1. La2CoIr3Ge4 in P-4m2, #115: DFT-r2SCAN states at Fermi level with spin-orbit coupling 0.51 per eV per atom
2. Rh6IrPd in P4/mmm, #123: DFT-r2SCAN reflectance (450 nm) 77 %, reflectance (550 nm) 81 %, reflectance (633 nm) 82 %, reflectance (650 nm) 82 %
3. NiPtAl2 in P4/mmm: DFT-r2SCAN interband ε2 (3 eV) 12, interband ε2 (5 eV) 7.0
4. ScZrFe2 in P4/mmm, #123: DFT-r2SCAN mean interband ε2 from 800 to 2500 nm 24
5. Na5Zr2F13 in C2/m, #12: DFT-r2SCAN mean Bader basin volume (Na) 8.3 Å³, mean Bader basin volume (Zr) 9.7 Å³, mean Bader basin volume (F) 15.4 Å³
6. TiRh4Pt4 in Cm, #8: DFT-r2SCAN elastic constant (C46) 4.4 GPa
7. K2HgGeTe4 in I-42m, #121: r2SCAN+rVV10 electron effective mass 0.28 m_e
8. K2UPuO6 in Fm-3m, #225: DFT-r2SCAN sizes of spin moments (with spin-orbit coupling, Pu) 3.33 μB, net spin moment (with spin-orbit coupling) 3.82 μB per formula unit
9. NaMgNiAtO6 in P312, #149: DFT-HSE06 calculated least direct gap 2.30 eV, calculated band gap with spin-orbit coupling 2.29 eV
10. Mo12Al3Si in Pmmm, #47: DFT-r2SCAN mean Bader charge (Mo) -0.23 e, mean Bader charge (Al) 1.15 e, mean Bader charge (Si) -0.65 e
11. LaMg6Ge2 in P4/mmm, #123: DFT-r2SCAN states at the Fermi level per eV per atom of its element (La 5d) 0.52, states at the Fermi level per eV per atom of its element (La 4f) 0.082, states at the Fermi level per eV per atom of its element (Ge 4s) 0.045, states at the Fermi level per eV per atom of its element (Ge 4p) 0.21
12. SrZrTaIr2 in I-4m2, #119: DFT-r2SCAN nearest neighbours (Ta–Ir) 2.64 Å, nearest neighbours (Zr–Ir) 2.64 Å, nearest neighbours (Sr–Ir) 3.47 Å